According to PET-OMat-S (machine-learned potential), V2In2C (P6_3/mmc, hexagonal) (remark: without LO-TO splitting) has a top zone-centre optical mode of 648 cm^-1.
According to DFT-r2SCAN, Sc3Y2Ga2N7 (R3m) (-2.4% biaxial strain in the (0001) plane) has a lattice constant a of 3.159 Å, a cell parameter along the c axis of 55.05 Å, a density ρ of 5.760 g cm⁻³, a mean NN distance of 2.222 Å, a shortest Y nearest-neighbour distance of 2.329 Å and a d_max from Y to its first coordination shell of 2.351 Å.
According to DFT-PBEsol, Au2CdSnS4 (I-42m, tetragonal) has a ΔHf of -0.21 eV per atom.
According to DFT-PBEsol, B3AlNP3 (Amm2, orthorhombic) has a ΔHf of -0.46 eV per atom.